Computed values

When Sr3VPO8 (R3m, #160) is calculated with LDA+U (remark: doubtful: it includes the strain energy of another functional's geometry), the enthalpy of mixing ΔH_mix from the R-3m end members Sr3V2O8 and Sr3P2O8 is 7.876 meV atom⁻¹.